First-principles data

crystal & case & method & result \\
\hline
single gas-phase pair of neutral Sn and Tl atoms & most stable electronic state found within the spin-unrestricted approach & scalar-relativistic r²SCAN & total spin squared ⟨S²⟩ at an interatomic distance of 0.4 Å 0.77; total spin squared ⟨S²⟩ at an interatomic distance of 0.45 Å 0.76; total spin squared ⟨S²⟩ at an interatomic distance of 0.5 Å 0.75; total spin squared ⟨S²⟩ at an interatomic distance of 0.6 Å 1.77; total spin squared ⟨S²⟩ at an interatomic distance of 0.7 Å 0.76; total spin squared ⟨S²⟩ at an interatomic distance of 0.8 Å 0.75 \\
single gas-phase pair of neutral Li and Ir atoms & most stable electronic state found within the spin-unrestricted approach & scalar-relativistic r²SCAN & total spin squared ⟨S²⟩ at an interatomic distance of 0.4 Å 0.00; total spin squared ⟨S²⟩ at an interatomic distance of 0.45 Å 0.00; total spin squared ⟨S²⟩ at an interatomic distance of 0.5 Å 0.00; total spin squared ⟨S²⟩ at an interatomic distance of 0.6 Å 0.00; total spin squared ⟨S²⟩ at an interatomic distance of 0.7 Å 0.00; total spin squared ⟨S²⟩ at an interatomic distance of 0.8 Å 0.00 \\
an isolated pair of neutral Ar and Ru atoms & lowest electronic state found, spin-unrestricted & scalar-relativistic r²SCAN & total spin squared ⟨S²⟩ at an interatomic distance of 0.25 Å 2.07; total spin squared ⟨S²⟩ at an interatomic distance of 0.3 Å 6.01; total spin squared ⟨S²⟩ at an interatomic distance of 0.35 Å 2.36; total spin squared ⟨S²⟩ at an interatomic distance of 0.4 Å 2.03; total spin squared ⟨S²⟩ at an interatomic distance of 0.45 Å 0.00; total spin squared ⟨S²⟩ at an interatomic distance of 0.5 Å 0.00 \\
isolated Si⁰–Si⁰ atom pair & most stable electronic state found within the spin-unrestricted approach & scalar-relativistic r²SCAN & total spin squared ⟨S²⟩ at an interatomic distance of 0.9 Å 0.00; total spin squared ⟨S²⟩ at an interatomic distance of 1 Å 0.00; total spin squared ⟨S²⟩ at an interatomic distance of 1.1 Å 0.00; total spin squared ⟨S²⟩ at an interatomic distance of 1.2 Å 0.00; total spin squared ⟨S²⟩ at an interatomic distance of 1.3 Å 0.00; total spin squared ⟨S²⟩ at an interatomic distance of 1.4 Å 0.00 \\
an isolated pair of neutral C and Tl atoms & lowest electronic state found, spin-unrestricted & scalar-relativistic r²SCAN & total spin squared ⟨S²⟩ at an interatomic distance of 0.2 Å 0.75; total spin squared ⟨S²⟩ at an interatomic distance of 0.25 Å 0.75; total spin squared ⟨S²⟩ at an interatomic distance of 0.3 Å 0.76; total spin squared ⟨S²⟩ at an interatomic distance of 0.35 Å 0.76; total spin squared ⟨S²⟩ at an interatomic distance of 0.4 Å 0.75; total spin squared ⟨S²⟩ at an interatomic distance of 0.45 Å 0.75 \\
an isolated pair of neutral Ta and Pt atoms & lowest electronic state found, spin-unrestricted & scalar-relativistic r²SCAN & total spin squared ⟨S²⟩ at an interatomic distance of 1.6 Å 1.39; total spin squared ⟨S²⟩ at an interatomic distance of 1.8 Å 1.39; total spin squared ⟨S²⟩ at an interatomic distance of 2 Å 1.42 \\
single gas-phase pair of neutral Mn and Au atoms & most stable electronic state found within the spin-unrestricted approach & scalar-relativistic r²SCAN & total spin squared ⟨S²⟩ at an interatomic distance of 0.7 Å 2.05; total spin squared ⟨S²⟩ at an interatomic distance of 0.8 Å 2.04; total spin squared ⟨S²⟩ at an interatomic distance of 0.9 Å 2.04; total spin squared ⟨S²⟩ at an interatomic distance of 1 Å 2.03; total spin squared ⟨S²⟩ at an interatomic distance of 1.1 Å 2.03; total spin squared ⟨S²⟩ at an interatomic distance of 1.2 Å 2.01 \\
single gas-phase pair of neutral Sr and Zr atoms & most stable electronic state found within the spin-unrestricted approach & scalar-relativistic r²SCAN & total spin squared ⟨S²⟩ at an interatomic distance of 2.2 Å 6.09; total spin squared ⟨S²⟩ at an interatomic distance of 2.4 Å 6.28; total spin squared ⟨S²⟩ at an interatomic distance of 2.6 Å 6.43 \\
single gas-phase pair of neutral Ne and Pt atoms & most stable electronic state found within the spin-unrestricted approach & scalar-relativistic r²SCAN & total spin squared ⟨S²⟩ at an interatomic distance of 0.6 Å 0.00; total spin squared ⟨S²⟩ at an interatomic distance of 0.7 Å 0.47; total spin squared ⟨S²⟩ at an interatomic distance of 0.8 Å 0.48; total spin squared ⟨S²⟩ at an interatomic distance of 0.9 Å 0.00; total spin squared ⟨S²⟩ at an interatomic distance of 1 Å 0.00; total spin squared ⟨S²⟩ at an interatomic distance of 1.1 Å 0.00 \\
an isolated pair of neutral Cl and Rh atoms & lowest electronic state found, spin-unrestricted & scalar-relativistic r²SCAN & total spin squared ⟨S²⟩ at an interatomic distance of 1.2 Å 2.01; total spin squared ⟨S²⟩ at an interatomic distance of 1.3 Å 2.01; total spin squared ⟨S²⟩ at an interatomic distance of 1.4 Å 2.01; total spin squared ⟨S²⟩ at an interatomic distance of 1.5 Å 2.01; total spin squared ⟨S²⟩ at an interatomic distance of 1.6 Å 2.01; total spin squared ⟨S²⟩ at an interatomic distance of 1.8 Å 2.01 \\
an isolated pair of neutral Ni and In atoms & lowest electronic state found, spin-unrestricted & scalar-relativistic r²SCAN & total spin squared ⟨S²⟩ at an interatomic distance of 1.3 Å 0.82; total spin squared ⟨S²⟩ at an interatomic distance of 1.4 Å 0.76; total spin squared ⟨S²⟩ at an interatomic distance of 1.5 Å 0.76; total spin squared ⟨S²⟩ at an interatomic distance of 1.6 Å 0.76; total spin squared ⟨S²⟩ at an interatomic distance of 1.8 Å 0.76; total spin squared ⟨S²⟩ at an interatomic distance of 2 Å 0.78 \\
an isolated pair of neutral Nb and Pt atoms & lowest electronic state found, spin-unrestricted & scalar-relativistic r²SCAN & total spin squared ⟨S²⟩ at an interatomic distance of 0.8 Å 3.76; total spin squared ⟨S²⟩ at an interatomic distance of 0.9 Å 3.76; total spin squared ⟨S²⟩ at an interatomic distance of 1 Å 3.78; total spin squared ⟨S²⟩ at an interatomic distance of 1.1 Å 3.77; total spin squared ⟨S²⟩ at an interatomic distance of 1.2 Å 3.77; total spin squared ⟨S²⟩ at an interatomic distance of 1.3 Å 3.76 \\